Computed values

vacancy-compensated Be-doped Hf<sub>0.5</sub>Zr<sub>0.5</sub>O<sub>2</sub> (monoclinic, P21/c) with 3.12% Be on cation sites and 1.56% vacancies on O sites, zero pressure, one Zr<sub>16</sub>Hf<sub>15</sub>BeO<sub>63</sub> SQS / r2SCAN+rVV10 (remark: not checked against measurements) / average high-frequency dielectric constant ε<sub>∞</sub>: 4.66
tetragonal (P42/nmc) phase of HfO<sub>2</sub> doped with Y on 6.25% of cation sites, with 1.56% of the O sites vacant for charge compensation, epitaxially strained to the (001) plane of the polar phase at -1% biaxial strain, in its own lowest-energy orientation, single Hf<sub>30</sub>Y<sub>2</sub>O<sub>63</sub> SQS / DFT-PBEsol (remark: not checked against measurements) / average high-frequency dielectric constant ε<sub>∞</sub>: 5.11
tetragonal (P42/nmc) HfO2 with Mg on 6.25% of the cation sites and Ta on 12.5% of the cation sites, stress-free, one quasi-random Hf26Ta4Mg2O64 cell / DFT-HSE06 (remark: not checked against measurements; the tetragonal cell is distorted, and is tetragonal only on average) / average high-frequency dielectric constant ε<sub>∞</sub>: 4.39
Al/F co-substituted tetragonal Hf<sub>0.5</sub>Zr<sub>0.5</sub>O<sub>2</sub> of space group P42/nmc, with Al on 3.12% of cation sites and F on 1.56% of anion sites, zero pressure, one Zr<sub>16</sub>Hf<sub>15</sub>AlO<sub>63</sub>F SQS / DFT-HSE06 (remark: not checked against measurements; the tetragonal cell is distorted, and is tetragonal only on average) / average high-frequency dielectric constant ε<sub>∞</sub>: 4.48
Sn-substituted HfO<sub>2</sub> with the tetragonal P42/nmc structure and an Sn cation fraction of 3.12%, zero pressure, one Hf<sub>31</sub>SnO<sub>64</sub> SQS / DFT (LDA) (remark: not checked against measurements) / average high-frequency dielectric constant ε<sub>∞</sub>: 5.22
vacancy-compensated Pb-doped Hf<sub>0.5</sub>Zr<sub>0.5</sub>O<sub>2</sub> (monoclinic, P21/c) with 6.25% Pb on cation sites and 3.12% vacancies on O sites, zero pressure, one Hf<sub>15</sub>Zr<sub>15</sub>Pb<sub>2</sub>O<sub>62</sub> SQS / DFT (LDA) (remark: not checked against measurements) / average high-frequency dielectric constant ε<sub>∞</sub>: 5.34
vacancy-compensated Ag-doped ZrO<sub>2</sub> (monoclinic, P21/c) with 6.25% Ag on cation sites and 4.69% vacancies on O sites, zero pressure, one Zr<sub>30</sub>Ag<sub>2</sub>O<sub>61</sub> SQS / DFT-PBEsol (remark: not checked against measurements) / average high-frequency dielectric constant ε<sub>∞</sub>: 5.30
tetragonal (P42/nmc) phase of ZrO<sub>2</sub> doped with Ba on 6.25% of cation sites, with 3.12% of the O sites vacant for charge compensation, epitaxially strained to the (001) plane of the polar phase at -2% biaxial strain, in its own lowest-energy orientation, single Zr<sub>30</sub>Ba<sub>2</sub>O<sub>62</sub> SQS / DFT (LDA) (remark: not checked against measurements; the tetragonal cell is distorted, and is tetragonal only on average) / average high-frequency dielectric constant ε<sub>∞</sub>: 5.49